Computed values

compound	case	method	remark	A_iso(⁵⁷Fe) [MHz]	anisotropic ⁵⁷Fe hyperfine coupling constant b (A∥ = a + 2b) [MHz]
wurtzite gallium nitride	defect pair of a Li interstitial defect and a Fe-for-Ga substitution, charge 0, spin 2, about Cs symmetry, nucleus: Fe with 4 N at 1.97 to 2.15 Å and 1 Li at 2.33 Å, part of the defect and with the most spin	DD-PBE0 on HSE06 geometries	transition-metal guests' couplings missed their lab check; the orbital term is left out, and may be large	-10.9	5.66